{"compound": "Pb2HfTiO6", "space_group": "I4/m", "method": "LDA+U", "calculated band-gap energy [eV]": 2.3}